compound & symmetry & method & smallest commensurate supercell area on ZnO(0001) with strain ≤ 2% [Å²] & lattice mismatch strain with the ZnO(0001) substrate at the best simple match [%] \\
\hline
MnCl & Cmcm & r²SCAN+U+rVV10 & 54 & 6.7 \\